Calculated properties

Calculations on Hf<sub>3</sub>Zr<sub>2</sub>Ge<sub>3</sub> (P6<sub>3</sub>/mcm, No. 193) with HSE12 yield a density of states within about 0.4 eV of the Fermi level of 0.338 states/eV per atom.
With r2SCAN+SOC, we obtain for a neutral Ti vacancy (next to 3 Ni, 7 Si and 2 Ti) in HfTi3Ni3Si5 (Pm) (24-atom cell) a density of states within about 0.4 eV of the Fermi level of 0.618 states/eV per atom.